DFT results

Substitutional Fe on the Mo site (site 2 of 2) in MoSiC<sub>2</sub> (P3m1, #156) (site fraction 1/8) was studied in DFT-r2SCAN, where its N(E) within ~0.4 eV of E<sub>F</sub> equals 0.367 states/eV per atom. Within DFT-PBEsol, substitutional N on the O site (next to 1 Cr and 2 Nb) in chromium orthoniobate (I-4m2, #119) (5% N substitution) is found to have a N(E) within ~0.4 eV of E<sub>F</sub> of 0.293 states/eV per atom, a spin polarization around the Fermi energy of 95.14 %, a net spin magnetisation per cell of 13.99 μ_B and a largest local spin magnetic moment μ<sub>spin</sub> of 2.605 μ_B. Ru<sub>6</sub>Ga<sub>5</sub>Al (Pmmm, #47) was studied in DFT-PBE, where its N(E) within ~0.4 eV of E<sub>F</sub> equals 0.799 states/eV per atom. Within PW91, CoNi<sub>4</sub>Si<sub>10</sub> (Immm, #71) is found to have a N(E) within ~0.4 eV of E<sub>F</sub> of 0.228 states/eV per atom. Within DFT-PBE, substitutional In on the Si site in FeB-type lanthanum monosilicide (25% In substitution) is found to have a N(E) within ~0.4 eV of E<sub>F</sub> of 0.875 states/eV per atom. FeCo (Pm-3m, #221) was studied in DFT-PBEsol (remark: doubtful), where its N(E) within ~0.4 eV of E<sub>F</sub> equals 0.739 states/eV per atom and its spin polarization around the Fermi energy equals -56.85 %. TaWSe<sub>2</sub>Te<sub>2</sub> (P3m1, #156) was studied in rev-vdW-DF2 (remark: doubtful: the average over energy may be far from the value at the Fermi level itself, and can even change the other way), where its N(E) within ~0.4 eV of E<sub>F</sub> equals 0.434 states/eV per atom. Ru2Co3Si5 (P4/mmm) was studied in DFT-PBE, where its N(E) within ~0.4 eV of E<sub>F</sub> equals 0.531 states/eV per atom. Neutral O in an interstitial position in platinum (Fm-3m, #225) (calculated in a cell of 27 atoms) was studied in DFT-PBE, where its N(E) within ~0.4 eV of E<sub>F</sub> equals 1.341 states/eV per atom. Within SCAN, a neutral Sn monovacancy in SnGe<sub>5</sub>Si<sub>2</sub> (P3m1, #156) (calculated in a cell of 32 atoms) is found to have a N(E) within ~0.4 eV of E<sub>F</sub> of 0.222 states/eV per atom. Within DFT-PBE, cubic barium ruthenium trioxide is found to have a N(E) within ~0.4 eV of E<sub>F</sub> of 0.572 states/eV per atom, a spin polarization around the Fermi energy of -3.01 %, an isotropic shear modulus μ (Hill approximation) of 84.22 GPa, a Hill Young's modulus E<sub>H</sub> of 213.3 GPa, an elastic stiffness coefficient c<sub>11</sub> of 265.4 GPa and an elastic stiffness coefficient c<sub>12</sub> of 95.52 GPa. HfZr<sub>2</sub>TiSi<sub>4</sub> (Pm, #6) was studied in DFT-PBE, where its N(E) within ~0.4 eV of E<sub>F</sub> equals 0.346 states/eV per atom. Hf4CN3 (Pm-3m) was studied in revPBE, where its N(E) within ~0.4 eV of E<sub>F</sub> equals 0.263 states/eV per atom. Within DFT-PBEsol, Sn<sub>2</sub>Si<sub>3</sub>C<sub>4</sub>Ge (Cm, #8) is found to have a N(E) within ~0.4 eV of E<sub>F</sub> of 0.112 states/eV per atom. Within DFT-PBE, C substituting for N in Ca2InN (Cmcm) (25% C) (remark: doubtful) is found to have a N(E) within ~0.4 eV of E<sub>F</sub> of 0.515 states/eV per atom. HfTiSi2 (Pmc21) was studied in DFT (LDA) (remark: doubtful: the average over energy may be far from the value at the Fermi level itself, and can even change the other way), where its N(E) within ~0.4 eV of E<sub>F</sub> equals 0.376 states/eV per atom. Ti<sub>3</sub>TaSi<sub>8</sub> (Amm2, #38) was studied in DFT-r2SCAN, where its N(E) within ~0.4 eV of E<sub>F</sub> equals 0.320 states/eV per atom. InAl3As4 (I4/mmm) was studied in PBE+D3(BJ), where its N(E) within ~0.4 eV of E<sub>F</sub> equals 0.405 states/eV per atom. Within DFT-PBEsol, substitutional Fe on the vanadium site in alpha-Sr<sub>2</sub>VO<sub>4</sub> (site fraction 1/5) is found to have a N(E) within ~0.4 eV of E<sub>F</sub> of 0.270 states/eV per atom, a spin polarization around the Fermi energy of 74.00 %, a net spin magnetisation per cell of 2 μ_B and a largest local spin magnetic moment μ<sub>spin</sub> of 0.580 μ_B. A neutral O vacancy (site 3 of 4) in LiNiP2O7 (C2) (33-atom cell) was studied in WC, where its N(E) within ~0.4 eV of E<sub>F</sub> equals 0.214 states/eV per atom, its spin polarization around the Fermi energy equals -48.99 %, its net spin magnetisation per cell equals 5.026 μ_B and its largest local spin magnetic moment μ<sub>spin</sub> equals 1.618 μ_B. Sn<sub>2</sub>CdSeTe<sub>2</sub> (P3m1, #156) was studied in DFT-PBEsol, where its N(E) within ~0.4 eV of E<sub>F</sub> equals 0.204 states/eV per atom. PdNiGe (Pmn21) was studied in DFT-r2SCAN, where its N(E) within ~0.4 eV of E<sub>F</sub> equals 0.361 states/eV per atom. Within DFT-r2SCAN, substitutional Cl on the S site (next to 1 Nb and 2 W) in a sheet of NbW<sub>2</sub>S<sub>6</sub> (site fraction 1/30) is found to have a N(E) within ~0.4 eV of E<sub>F</sub> of 0.271 states/eV per atom. A neutral native In interstitial in niobium indium carbide MAX phase (calculated in a cell of 32 atoms) was studied in DFT-r2SCAN, where its N(E) within ~0.4 eV of E<sub>F</sub> equals 0.424 states/eV per atom. A neutral native As interstitial in CuPt-type Ga<sub>2</sub>AsSb (calculated in a cell of 28 atoms) was studied in DFT-PBEsol, where its N(E) within ~0.4 eV of E<sub>F</sub> equals 0.124 states/eV per atom. Al substituting for Si (site 2 of 6) in Si6GeCSn4 (Pm) (8.33% Al) was studied in DFT-r2SCAN (remark: doubtful), where its N(E) within ~0.4 eV of E<sub>F</sub> equals 0.148 states/eV per atom. Within PBE+D3, substitutional Sn in elemental gallium (Cmce, #64) (site fraction 1/32) is found to have a N(E) within ~0.4 eV of E<sub>F</sub> of 0.238 states/eV per atom. CuCr<sub>2</sub>Se<sub>4</sub> (I4<sub>1</sub>/amd, #141) was studied in DFT-PBE, where its N(E) within ~0.4 eV of E<sub>F</sub> equals 0.332 states/eV per atom, its spin polarization around the Fermi energy equals 63.30 % and its largest local spin magnetic moment μ<sub>spin</sub> equals 2.774 μ_B. As measured, CuCr2Se4 (spinel, Fd-3m) has an ordered moment of 2.3179 μB (for Cr, 298 K, B site). Substitutional Al on the In site (next to 3 In and 11 Li) in Li<sub>5</sub>In<sub>4</sub> (P-3m1, #164) (site fraction 1/16) was studied in DFT-PBEsol, where its N(E) within ~0.4 eV of E<sub>F</sub> equals 0.175 states/eV per atom. A neutral Si-on-Ni antisite in CoNiSi4 (P4/mmm) (24-atom cell) was studied in DFT-PBE, where its N(E) within ~0.4 eV of E<sub>F</sub> equals 0.262 states/eV per atom. A neutral P monovacancy (site 2 of 2) in titanium monophosphide (P6<sub>3</sub>/mmc, #194) (calculated in a cell of 32 atoms) was studied in DFT-PBEsol, where its N(E) within ~0.4 eV of E<sub>F</sub> equals 0.542 states/eV per atom. Within revTPSS, D019 Ni<sub>3</sub>Sn is found to have a N(E) within ~0.4 eV of E<sub>F</sub> of 0.736 states/eV per atom.